First-principles data

rev-vdW-DF2 gives GaS (space group P63/mmc) (started as NiAs type) an enthalpy of formation of -0.5 eV per atom. In the lab, GaS (hexagonal, P63/mmc) shows a formation enthalpy of -209.2 kJ/mol (298 K). HSE06 hybrid DFT predicts that Ba2SiO4 (space group Fddd) has an enthalpy of formation of -3.0 eV per atom. Experiment gives Ba2SiO4 (Pnma) a formation enthalpy of -544.8 kcal/mol. HSE06 hybrid DFT gives orthorhombic Co5 Ir1 Nb2 (space group Amm2, no. 38) an enthalpy of formation of 0.2 eV per atom. r2SCAN meta-GGA predicts that trigonal Ag2 Sr1 Te2 (space group P-3m1, no. 164) has an enthalpy of formation of -0.9 eV per atom. r²SCAN+D4 gives trigonal F2 O6 P2 Te1 (space group P-3, no. 147) (remark: doubtful: it includes the strain energy of another functional's geometry) an enthalpy of formation of -2.1 eV per atom. r2SCAN meta-GGA predicts that ZrTi2Ga4 (space group I4/mmm) has an enthalpy of formation of -0.6 eV per atom. BEEF-vdW predicts that ScPtRhIn (space group F-43m) has an enthalpy of formation of -0.8 eV per atom. SevenNet-0 (machine-learned potential) predicts that Ca2H2O2ClBr (space group P3m1) has an enthalpy of formation of -2.1 eV per atom.